rev-vdW-DF2 gives the band of the bend of OH bonded to two Hf (the higher in wavenumber of 2 such; 3 modes per cell) at the reacting site before the step N-H* + MoO2Cl2 → N-MoO2Cl* + HCl on aminated monoclinic HfO2(001), with 3.8 bridging NH2 and 3.8 bridging OH per nm² (1.1 nm² cell) (remark: not checked against measurements) an IR intensity per cell with the field normal to the surface of 1.2 km/mol.

r2SCAN+rVV10 on rescaled r2SCAN geometries gives I trapped at a vacancy of N in Ti2N (P42/mnm) (remark: not checked against measurements; the lowest interstitial has a host atom off its site, which may take a high barrier to reach; in the undisturbed crystal it would dissolve less, bind to vacancies more strongly and perhaps move faster; the small cell strains the interstitial, raising its energy) a log10 of the vacancy concentration per host atom required to trap 50% of the I at 100 °C of -16.8, a log10 of the vacancy concentration per host atom required to trap 50% of the I at 400 °C of -9.5 and a log10 of the vacancy concentration per host atom required to trap 50% of the I at 800 °C of -6.1.

DFT-HSE06 gives a near-interface V_O–H complex for SiO2 on polar-face 4H-SiC (2.6 Å into the amorphous SiO2 from interface 1, the Si face, (0001), of 4H-SiC against SiO2) (remark: one site in one model; the passivant doesn't stay bonded at the defect; this method missed its lab check) an ε(+1/0) − E_VBM, 4H-SiC of 1.42 eV and an ε(0/-1) − E_VBM, 4H-SiC of 2.51 eV.

HSE06 on r2SCAN+rVV10 geometries predicts that 2H-MoSe2 (P63/mmc) substitutionally doped with rhenium to 6.7×10²⁰ cm⁻³ (4.17% of the molybdenum sites) (bulk layered crystal, periodic array of neutral dopants, at the undoped r2SCAN+rVV10 lattice, no spin-orbit coupling) (remark: this method missed its lab check; the sampled k-points may miss some valleys) has a conduction-electron optical mass m_opt of 0.626 m_0 and an unscreened plasma energy ħω_p of 1.22 eV.

r2SCAN+rVV10 predicts that a C atom (in C4H12NSi; bonded to 3 H and C; one of 2 alike) of the adsorbed product of the step O-H* + SiH2(NEt2)2 → O-SiH2(NEt2)* + HNEt2 on ZnO(10-10) (wurtzite), hydroxylated, with 3.0 terminal OH/nm², 3.0 bridging OH/nm² and 3.0 H2O/nm² (coverage 0.75 per nm²) (remark: the product may have lower forms) has a r(C-H) of 1.09 angstrom, a bond length d(C-C) of 1.52 angstrom and a height relative to the topmost heavy atom of the surface before adsorption of 3.2 angstrom.

HSE06 on r2SCAN geometries predicts that interstitial N at the core of the basal 90° Shockley partial dislocation with C core atoms in SiC (P63mc) (4H polytype, Burgers vector 1/3⟨1-100⟩, line along ⟨11-20⟩, glide plane (0001), core structure: glide set, with the double-period reconstruction, one defect per 12.3 Å of line) (remark: not checked against measurements) has an ε(0/-1) − E_VBM in the bulk of 1.99 eV.

binary-encounter-Bethe (BEB) theory on G0W0 levels//ωB97X-D3(BJ) predicts that gaseous MoMeCl (name: chloro(methyl)molybdenum) (remark: not checked against measurements) has a total ionisation cross section σ_ion for 10 eV electrons of 0.422 Å², a total ionisation cross section σ_ion for 12 eV electrons of 1.33 Å², a total ionisation cross section σ_ion for 15 eV electrons of 3.44 Å², a total ionisation cross section σ_ion for 20 eV electrons of 6.63 Å², a total ionisation cross section σ_ion for 30 eV electrons of 10.5 Å² and a total ionisation cross section σ_ion for 50 eV electrons of 13.1 Å².

r2SCAN on HSE06 geometries predicts that Ge on Zr's site next to Si on Zr's site in monoclinic ZrO2 (P21/c) (charge +1, spin 1/2, about C1 symmetry, nucleus: O with 3 Zr at 2.03 to 2.21 Å, 2.79 Å from the atom with the most spin) (remark: in a test radical the isotropic part was over 25% off the all-electron value) has an isotropic ¹⁷O hyperfine constant A_iso of -6.20 MHz and a ¹⁷O dipolar hyperfine coupling T (A∥ = a_iso + 2T) of -5.40 MHz.

BEEF-vdW on rev-vdW-DF2 geometries gives an ordered monolayer of the carboxylic acid C12H24O3 (R-COOH → RCOO* + H*, R = 11-hydroxyundecyl, H* on a surface anion) on clean (111) facet of Cu2O (4.84 molecules per nm², 3 per cell) (remark: this kind of calculation missed its lab check; such changes were mostly too negative; a non-stoichiometric surface may be more stable; not every molecule is bonded to the surface; protons moved, so the layer isn't quite the equation's product; includes a rearrangement of the surface) a work function change upon coating (vacuum level shift, no band bending) of -1.77 eV.

rev-vdW-DF2 predicts that an ordered monolayer of the alkyne C14H26 (R-C≡CH → RCC* + ½ H2, R = dodecyl) on clean (110) facet of RuAl (5.32 molecules per nm², 2 per cell) (remark: this kind of calculation missed its lab check; r2SCAN+rVV10's magnetism here may be an artefact; such changes were mostly too negative) has a work function shift ΔΦ on coating of -1.26 eV.

DFT-r2SCAN predicts that an O atom (bonded to 3 Ga; 2.75 Å from the defect) at an O vacancy (charge +2; the missing O was bonded to 2 Ga and 1 Zn; nearest metals Ga at 2.2 Å, Zn at 2.5 Å, Ga at 2.9 Å, Ga at 3.0 Å and Ga at 3.2 Å) in In-Ga-Zn oxide (amorphous, 1:4:1 metal atomic ratio) (remark: such values missed their lab check; a learned potential made the glass; includes a lasting rearrangement of the glass) has a ¹⁷O C_Q of 6.08 MHz and a quadrupolar asymmetry of 0.52.

r2SCAN with HSE06 band edges predicts that a substitutional phosphorus impurity at the oxygen site in rhombohedral TiBaO3 (remark: an unsure finite-size correction; the host's gap is unsure; this method missed its lab check) has a (+5/+7) level relative to the valence band maximum of 1.64 eV, a (+5/+7) level's depth below the conduction band minimum of 2.32 eV, a (+3/+5) level relative to the valence band maximum of 2.47 eV and a (+3/+5) level's depth below the conduction band minimum of 1.49 eV.

DFT-r2SCAN gives an O atom (bonded to 4 In; 3.00 Å from the defect) at interstitial H (charge -1; as H on metal; nearest metals Ga at 1.5 Å, In at 2.5 Å, Ga at 2.6 Å, Ga at 3.1 Å and In at 3.4 Å) in amorphous In-Ga oxide (In:Ga = 2:1) (remark: not checked against measurements; a learned potential made the glass; usually not the lowest form at this charge; includes a lasting rearrangement of the glass; without the cell's charged background, about 0.2 eV higher per unit of positive charge; with the core hole its sign may differ) an O 1s XPS binding energy shift (initial-state approximation) referenced to the mean of all O sites in the defect-free film of 0.00 eV and an initial-state chemical shift of the O 1s XPS binding energy from the same atom's defect-free value of 0.15 eV.

LAK on r2SCAN geometries gives a Ga atom (bonded to 4 O; 3.97 Å from the defect) at interstitial H (charge -1; as a hydroxyl; nearest metals Ga at 2.5 Å, Zn at 2.6 Å, Zn at 2.7 Å, Ga at 2.7 Å and Ga at 3.6 Å) in amorphous gallium zinc oxide with an atomic Ga:Zn ratio of 1:1 (remark: such values missed their lab check; a learned potential made the glass; metals trap two of the electrons; includes a lasting rearrangement of the glass) a ⁷¹Ga QCC (C_Q) of -8.5 MHz.

RPBE ΔSCF on r2SCAN+rVV10 geometries predicts that a C atom (in C8H20N2Si; bonded to 3 H and C; 4.0 Å above the adsorbate-free surface's top heavy atom; one of 2 alike) of reacted SiH2(NEt2)2 (split into C8H21N2Si (on Mo) and H (on Mo)) on pristine Mo(110) (coverage 0.65 per nm²) (remark: its lab check passed, but had no case like this; other products may be lower) has a C 1s binding energy (referenced to the Fermi level, calibrated to one measured line) of 284.69 eV.

PBE0-D3(BJ)/SMD//B3LYP-D4 predicts that aqueous Ge-Si scission with OH⁻ as the etching species (Ge(SiH3)(OH)2-SiH3 cluster for SiGe) (no further explicit waters, etchant at 1 mol/L, associative path) (remark: this method missed its lab check; with so few waters the barrier may be far off; ωB97M-V's barriers for Ge and SiGe are far above those from measured etch rates) has a free energy of activation ΔG_act (25 °C, max. rise from reactants or any prior minimum) of 53.5 kJ/mol and a log10 of the reaction rate per bond in 1/s from the Eyring equation at 25 °C with 1 M etchant of 3.4.

HSE06 on r2SCAN geometries predicts that a Ga atom (bonded to 4 O; 3.34 Å from the defect) at interstitial H (charge +1; as a hydroxyl; nearest metals Ga at 2.5 Å, Ga at 2.6 Å, Ga at 2.6 Å, Zn at 2.7 Å and In at 2.8 Å) in In-Ga-Zn oxide (amorphous, 2:3:1 metal atomic ratio) (remark: such values missed their lab check; a learned potential made the glass; the sign means little, as η is near 1) has a ⁷¹Ga QCC (C_Q) of -14.9 MHz.

ωB97X-D3(BJ) gives the gas-phase proton-transfer reaction Ru(NH2)2Cl2 + NH3 → Ru(NH2)3Cl + HCl an internuclear separation of the reacting Ru–Cl bond in the first reactant of 2.22 angstrom, a Mayer bond order of the reacting Ru-Cl bond in the first reactant of 0.92, a q_Hirshfeld(Ru) in the first reactant of 0.57 e, a H–N bond length (reacting bond, second reactant) of 1.01 angstrom and a Mayer bond order of the reacting H-N bond in the second reactant of 1.00.

r2SCAN+rVV10//rev-vdW-DF2 gives the reaction Ir(cod)* + O* → Ir(cyclo[CCH2CH2CHCHCH2CH2CH])* + OH* on Ir(100) (cod: 1,5-cyclooctadiene) (remark: this method puts whole depositions too far uphill) a reaction energy E_rxn, non-interacting separate adsorbates of -0.47 eV.

DFT-r2SCAN gives interstitial hydrogen near the interface between Al2O3 and Si(001) (7.9 Å into the Si from interface 2, the lower (001) face of Si against Al2O3, bonded to 2 Si at charge +1, bonded to 1 Si at charge -1) (remark: one site in one model; its depth differs with its charge; the same calculation in HSE06 missed its lab check) an E_t − E_v (+1/-1), Si of 0.55 eV.

rev-vdW-DF2 predicts that diffusion of subsurface N toward the stepped Rh(211) surface (the most weakly bound atom of an adsorbed layer of 5.6 N atoms/nm² (4 per cell), with the others left on the surface, from its most stable site 2.15 to 4.3 Å deep to that up to 2.15 Å deep) (remark: not checked against measurements; not the effective barrier, as the route passes a lower minimum that would trap the atom) has an E_TS − E_IS without zero-point energy of 1.14 eV.

TASK predicts that an In vacancy near the interface of Al2O3 on cation-terminated In0.5Ga0.5As(001) (9.3 Å into the In0.5Ga0.5As from interface 2, the lower cation-terminated (001) face of In0.5Ga0.5As against Al2O3, at a site bonded to 4 As) (remark: one site in one model; the same calculation in HSE06 missed its lab check) has an E_t − E_v (-2/-3), In0.5Ga0.5As of 0.61 eV.

PBEsol ΔSCF on r2SCAN+rVV10 geometries predicts that a surface In atom (bonded to 5 O, and to F of the adsorbate; 0.8 Å below the adsorbate-free surface's top heavy atom; one of 2 alike) beside reacted HF (split into F (on In) and H (on O)) on clean bixbyite In2O3(111) surface (coverage 0.56 per nm²) (remark: its lab check passed, but had no case like this; other products may be lower) has a XPS chemical shift of In 3d5/2 from the substrate component of 0.21 eV.

r2SCAN+rVV10 gives a surface O atom (bonded to 2 Ti, and to Ti of the adsorbate; 1.0 Å below the adsorbate-free surface's top heavy atom) beside the adsorbed product of the step O-H* + TiCl4 → O-TiCl3* + HCl on anatase TiO2(001) hydroxylated to 4.7 terminal OH groups/nm² (coverage 0.78 per nm²) (remark: the real surface's full reconstruction is left out; the product may have lower forms) a min. O-Ti bond distance of 1.92 angstrom, a largest bond length d(O–Ti) of 2.06 angstrom and a length of the O-Ti bond to the adsorbed species of 1.93 angstrom.

ωB97X-D3(BJ) gives the gas-phase ligand substitution of PtF6 with SiH3N(CH3)2, giving Pt(N(CH3)2)F5 and releasing SiH3F a Si–F internuclear separation for the new bond in the second-listed product of 1.61 angstrom, a Mayer bond index for the Si-F bond formed in the second product of 1.06 and a Hirshfeld charge of the silicon atom in the second product of 0.43 e.

ωB97X-D3(BJ) predicts that the reactant complex (RC) of the protolysis Mo(NH2)2Cl3(g) + NH3(g) → Mo(NH2)3Cl2(g) + HCl(g) (doublet) has a d(Mo–Cl) for the bond broken by the reaction of 2.34 angstrom, a MBO(Mo–Cl) for the bond broken during the reaction of 0.98, a d(H–N) for the bond broken by the reaction of 1.02 angstrom, a MBO(H–N) for the bond broken during the reaction of 0.96, a Mo-N bond distance (bond that forms during the reaction) of 2.28 angstrom and a Mayer bond order of the new Mo–N bond made by the reaction of 0.47.

G0W0@ωB97X-D3(BJ)//ωB97X-D3(BJ) predicts that gaseous YCl2(NEt2) (name: dichloro(diethylamido)yttrium) (remark: not checked against measurements) has an electron binding energy of occupied level 1, numbered downward from the highest with degenerate levels taken together of 8.4 eV, an electron binding energy of occupied level 2, numbered downward from the highest with degenerate levels taken together of 10.6 eV, an electron binding energy of occupied level 3, numbered downward from the highest with degenerate levels taken together of 11.0 eV, an electron binding energy of occupied level 4, numbered downward from the highest with degenerate levels taken together of 11.2 eV, an electron binding energy of occupied level 5, numbered downward from the highest with degenerate levels taken together of 11.3 eV and an electron binding energy of occupied level 6, numbered downward from the highest with degenerate levels taken together of 11.6 eV.

harmonic transition-state theory on r2SCAN+rVV10//rev-vdW-DF2 predicts that the reaction TiCpCl3* → TiCl3* + (Cp)* on Si-terminated C54-TiSi2(111) precovered with 3.3 (Cp) per nm² (1.82 nm² cell) (remark: the same calculation in rev-vdW-DF2 missed its lab check on clean surfaces' barriers; only an estimate, as no saddle converged; may be too fast, as any rise to the separated fragments isn't counted) has a log₁₀ of the forward rate constant k_f (s⁻¹) at 200 °C of -14.1, a log₁₀ of the forward rate constant k_f (s⁻¹) at 300 °C of -9.2, a log₁₀ of the forward rate constant k_f (s⁻¹) at 400 °C of -5.7 and a base-10 logarithm of the reaction probability per incident gas molecule at 300 °C, if not blocked by the layer of -21.0.

ωB97M-V//r2SCAN+rVV10 predicts that the ligand transfer F* + HBr → Br* + HF, which hands Br to a top Al atom (originally bonded to 4 F and 2 O) on amorphous-phase AlOF (1.39 nm² cell) (remark: r2SCAN+rVV10 missed its lab check on barriers; a higher saddle may lie on the way; one site of one small amorphous model; the barrier may be largely the molecule's release from another site; the starting site has a lower form) has an E(TS) − E(adsorbed state) of 0.77 eV, an energy of the TS referenced to the separated reactants of 0.23 eV, an E_TS − E_products(ads) of 0.07 eV and an overall barrier including desorption (largest rise from any state to a later one) of 0.83 eV.

RPBE predicts that the symmetric [1-100]-tilt grain boundary on (11-22) in hcp Ru (pulled along its normal at 0 K with the lateral lattice held, 44-site bicrystal 4.7 Å across at its narrowest with boundaries 13 Å apart, 450 eV cutoff, strain counted from the clean bicrystal's length, tension positive) (remark: not fully relaxed; a rearranged structure's, as it has already given way in part) has a normal stress at 19.5% strain of 22.2 GPa, a normal stress at 21% strain of 21.6 GPa and a normal stress at 24% strain of 21.2 GPa.

PBEsol ΔSCF on r2SCAN+rVV10 geometries predicts that a surface Al atom (bonded to 5 O, and to O of the adsorbate; 0.2 Å below the adsorbate-free surface's top heavy atom; one of 2 alike) beside reacted acetic acid (split into C2H3O2 (on Al) and H (on O)) on clean α-Al2O3(1-102) surface (coverage 0.82 per nm²) (remark: its calibration, in a metal, may not carry over; other products may be lower) has an E_B(Al 2p3/2) (adsorbate-free surface E_vac = 0, calibrated to one experimental line) of 79.11 eV.

DFT-r2SCAN gives an O atom (bonded to 3 In and 1 Ga at 1.98 to 2.32 Å) in In-Ga-Zn oxide (amorphous, 2:1:1 metal atomic ratio) (defect-free, quenched sample 8) (remark: such values missed their lab check; a learned potential made the glass) a ¹⁷O C_Q of 2.00 MHz and a quadrupolar asymmetry of 0.78.